DFT results

La3Zn2Ge3 (space group Cmcm) | r²SCAN | atomic volume: 23.7 Å³ per atom